DFT results

We ran r2SCAN+U on CuAuCrO₅ (space group Cmmm) and found that its density is 6.91 g/cm³, its energy above competing phases is 163 meV/atom and its states at Fermi level is 0.23 per eV per atom.
We ran r2SCAN meta-GGA on double perovskite strontium iron tungstate and found that its formation energy is -2.67 eV/atom.
We ran r2SCAN+rVV10 on VPdCuP₂ (space group P4̄m2) and found that its density is 5.83 g/cm³, its energy above competing phases is 195 meV/atom, its cohesive energy is 4.50 eV/atom and its states at Fermi level is 0.30 per eV per atom.
We ran r2SCAN meta-GGA on Co2ZnAl (space group Fm-3m) and found that its magnetic moment is 0.00 μB/atom.
We ran r2SCAN+rVV10 on AgSiTe2 (space group P-1) and found that its density is 5.50 g/cm³, its energy above competing phases is 7 meV/atom and its cohesive energy is 3.33 eV/atom.
When VWO4 (space group I41md) is calculated with r2SCAN+U, the largest atomic moment is 1.60 μB, the magnetisation is 0.53 T, the size of the spin polarisation at Fermi level is 100 % and the lead of parallel spins over the best other order is 36.3 meV per magnetic atom.
We ran r2SCAN meta-GGA on germanium(IV) nitride (111) (space group Fddd) and found that its surface energy is 1.36 J/m2.
When Ba₂SmMgN₃ (space group P6̄m2) is calculated with r2SCAN meta-GGA (remark: 4f moments left out), the magnetic moment is 0.00 μB/atom.
We ran r2SCAN+rVV10 on HfTi4Se10 (space group P-3m1) and found that its shear modulus is 25 GPa and its Young's modulus is 61 GPa.
When DyV₈O₁₂ (space group Imm2) is calculated with r2SCAN+U, the volume is 11.2 Å³/atom.
When Sr₂Ge₂Si (space group Immm) is calculated with r2SCAN meta-GGA, the magnetic moment is 0.00 μB/atom.
When Mo₂Si₂O₇ (space group P2₁/c) is calculated with r2SCAN+U, the calculated band gap is 3.81 eV.